Calculated properties

DD-r2SCAN gives C on O's site next to F on O's site in alpha-quartz SiO2 (space group P3221) (net spin 0 μB at charge +3 and 1 μB at charge +2) (remark: one charge is never the lowest (negative U); the pair isn't bound at some charges; an unsure charge correction) a (3+/2+) triple donor level above the valence band of 2.68 eV and a (3+/2+) triple donor level below the conduction band of 7.91 eV. r2SCAN predicts that the point defect Pt$_{\mathrm{Al}}$ in aluminum nitride (M$_{tot}$ = 3 μ_B at q = 0, M$_{tot}$ = 2 μ_B at q = -1) (remark: this method missed its lab check) has a (0/-) acceptor level above the valence band of 2.38 eV and a (0/-) acceptor level below the conduction band of 2.53 eV. G₀W₀@r2SCAN + r2SCAN+rVV10 relaxation energies predicts that C on Al's site in GaAlSb2 (space group P-4m2) (an ordered alloy) (remark: spin-orbit coupling matters here, and is left out; not converged with the cell's size; not checked against measurements) has a (+/0) donor level above the valence band of 0.73 eV. r2SCAN+rVV10 with HSE06 band edges + a hydrogenic model with r2SCAN's band mass predicts that the point defect Li$_{\mathrm{Bi}}$ in BiSbTe$_3$ (space group P2/m) (chemically ordered alloy) (remark: an unsure finite-size correction; spin-orbit coupling matters here, and is left out; this method missed its lab check) has a (0/-) acceptor level above the valence band of 0.00 eV, a (0/-) acceptor level below the conduction band of 0.60 eV, a (-/2-) double acceptor level above the valence band of 0.00 eV and a (-/2-) double acceptor level below the conduction band of 0.60 eV. DD-r2SCAN predicts that the La$_{\mathrm{Hf}}$-La$_{\mathrm{Hf}}$ complex in polar orthorhombic hafnium oxide (space group Pca2$_1$) (most favourable atomic arrangement for each defect charge) (remark: the pair may not be bound; its two charges lie on unlike sites or axes; not checked against measurements) has a (0/2-) transition level above the valence band of 1.36 eV, a pressure coefficient of the (0/-2) transition level relative to the valence band maximum of 10 meV/GPa and a d(E$_C$ − E$_T$)/dp, 0/-2 level of 1 meV/GPa. HSE06 predicts that the point defect Ga$_{\mathrm{C}}$ in silicon carbodiimide nitride (space group Aea2) (remark: the host's gap may be too narrow; not checked against measurements) has a (0/-) acceptor level above the valence band of 1.62 eV and a (0/-) acceptor level below the conduction band of 4.16 eV. HSE06 gives Re on In's site in bixbyite In2O3 (space group Ia-3) (on the In site with 6 O neighbours at a mean 2.19 Å, net spin 1 μB at charge +3 and 2 μB at charge +2) a (3+/2+) triple donor level above the valence band of 1.58 eV and a (3+/2+) triple donor level below the conduction band of 1.03 eV. HSE06 gives the point defect Re$_{\mathrm{In}}$ in ordered In$_{0.75}$Al$_{0.25}$As (space group P-43m) (chemically ordered alloy) (remark: spin-orbit coupling matters here, and is left out; less sure for a partly filled d or f shell) a (+/0) donor level above the valence band of 0.54 eV and a (+/0) donor level below the conduction band of 0.50 eV. DD-r2SCAN predicts that the point defect N$_{\mathrm{O}}$ in tetragonal germanium dioxide (M$_{tot}$ = 0 μ_B at q = +3, M$_{tot}$ = 1 μ_B at q = +2) (remark: it has rearranged away from the named sites; one charge is never the lowest (negative U); the same atoms are lower as another defect) has a (3+/2+) triple donor level above the valence band of 1.04 eV and a (3+/2+) triple donor level below the conduction band of 3.96 eV. HSE06 gives the point defect Ir$_{\mathrm{Mg}}$ in ordered Mg$_{0.25}$Zn$_{0.75}$Se (space group P-43m) (chemically ordered alloy) (remark: spin-orbit coupling matters here, and is left out; less sure for a partly filled d or f shell; the host's gap may be too narrow) a (+/0) donor level above the valence band of 0.86 eV, a (+/0) donor level below the conduction band of 1.78 eV, a (0/-) acceptor level above the valence band of 2.33 eV and a (0/-) acceptor level below the conduction band of 0.31 eV. HISS gives the point defect B$_{\mathrm{N}}$ in cubic boron nitride (M$_{tot}$ = 1 μ_B at q = +1, M$_{tot}$ = 2 μ_B at q = 0) (remark: the spin is unsure; this method missed its lab check) a (+/0) donor level above the valence band of 1.71 eV and a (+/0) donor level below the conduction band of 4.94 eV. DD-RSH-CAM gives the point defect Cl$_{\mathrm{i}}$ in β-gallium oxide (space group C2/m) (remark: a lower state may be missing; the carriers may be the host's own; a charge may not be stable; the host's gap may be too wide; this method missed its lab check) a (3+/+) transition level above the valence band of 1.68 eV and a (3+/+) transition level below the conduction band of 4.04 eV. r2SCAN predicts that Ga on Al's site next to N on O's site in α-Al2O3 (space group R-3c) (in its lowest form at each charge) (remark: not checked against measurements) has a (0/-) acceptor level above the valence band of 2.00 eV, a pressure coefficient of the (0/-1) transition level relative to the valence band maximum of 5 meV/GPa and a d(E$_C$ − E$_T$)/dp, 0/-1 level of 44 meV/GPa. HISS gives the N$_{\mathrm{Si}}$-Sn$_{\mathrm{Si}}$ complex in silicon (M$_{tot}$ = 1 μ_B at q = 0, M$_{tot}$ = 0 μ_B at q = -1) (remark: this method missed its lab check) a (0/-) acceptor level above the valence band of 1.22 eV and a (0/-) acceptor level below the conduction band of 0.20 eV. HSE06 gives the Ti$_{\mathrm{Mg}}$-H$_{\mathrm{i}}$ complex in magnesium oxide (most favourable atomic arrangement for each defect charge) (remark: not checked against measurements) a (+/0) donor level above the valence band of 4.05 eV, a pressure coefficient of the (+1/0) transition level relative to the valence band maximum of 16 meV/GPa and a d(E$_C$ − E$_T$)/dp, +1/0 level of 48 meV/GPa. r2SCAN+rVV10 with HSE06 band edges gives the point defect N$_{\mathrm{i}}$ in ordered AlSb$_{0.5}$As$_{0.5}$ (space group P-4m2) (chemically ordered alloy) (remark: a lower state may be missing; spin-orbit coupling matters here, and is left out; a charge may not be stable) a (2-/3-) triple acceptor level above the valence band of 1.10 eV and a (2-/3-) triple acceptor level below the conduction band of 0.23 eV. PBEsol on r2SCAN geometries predicts that an additional cobalt atom in the amorphous MgAl$_2$O$_4$ matrix (lowest-energy site per supercell, averaged over supercells) (remark: not checked against measurements; a learned potential made the glass; an electronic state is unsure) has a (+/0) donor level above the valence band of 2.75 eV and a (0/-) acceptor level above the valence band of 3.30 eV. r2SCAN+rVV10 on r2SCAN geometries gives an extra Sr atom in phosphosilicate glass with one P to eight Si (mean over cells' lowest sites) (remark: not checked against measurements; the glass is a bond-switching model; a charge between them is left out, as it didn't stay on the guest) a (2+/0) transition level above the valence band of 3.30 eV. r2SCAN with HSE06 band edges gives the point defect Mn$_{\mathrm{i}}$ in CuAu-I Ga$_{0.5}$Al$_{0.5}$As (chemically ordered alloy) (remark: a lower state may be missing; less sure for a partly filled d or f shell) a (2+/+) double donor level above the valence band of 1.06 eV, a (2+/+) double donor level below the conduction band of 0.78 eV, a (+/0) donor level above the valence band of 1.63 eV and a (+/0) donor level below the conduction band of 0.21 eV. HSE06 predicts that substitutional Fe–Se vacancy complex, with Fe at the W site, in freestanding monolayer 2H-WSe$_2$ (remark: a charge is only barely stable; such values missed their lab check) has a (+/0) donor level above the valence band of 0.10 eV, a (+/0) donor level below the conduction band of 1.97 eV and a CTL (+1/0) w.r.t. vacuum of -5.37 eV. DD-r2SCAN predicts that the point defect C$_{\mathrm{La}}$ in hexagonal lanthanum oxide (total magnetic moment 0 μB for q = -1 and 1 μB for q = -2, metastable configuration at q = -1) (remark: it has rearranged away from the named sites; one charge is never the lowest (negative U); the same atoms are lower as another defect) has a (-/2-) double acceptor level above the valence band of 4.83 eV and a (-/2-) double acceptor level below the conduction band of 1.20 eV. DD-RSH-CAM predicts that the point defect Li$_{\mathrm{Y}}$ in YAl$_3$N$_4$ (space group Cm) (chemically ordered alloy) (remark: not converged with the cell's size) has a (+/0) donor level above the valence band of 1.67 eV and a (+/0) donor level below the conduction band of 2.59 eV. HSE06 + a hydrogenic model with r2SCAN's band mass gives the point defect Ag$_{\mathrm{i}}$ in zinc selenide (remark: a lower state may be missing; less sure for a partly filled d or f shell; the host's gap may be too narrow; this method missed its lab check) a (+/0) donor level above the valence band of 2.40 eV and a (+/0) donor level below the conduction band of 0.02 eV. r2SCAN gives the point defect Tc$_{\mathrm{Si}}$ in β-silicon nitride (total magnetic moment 0 μB for q = -3 and 1 μB for q = -4, metastable configuration at q = -4) (remark: one charge is never the lowest (negative U); an unsure charge correction; one charge would lose its carrier to a band; this method missed its lab check) a (3-/4-) transition level above the valence band of 5.11 eV and a (3-/4-) transition level below the conduction band of -0.12 eV.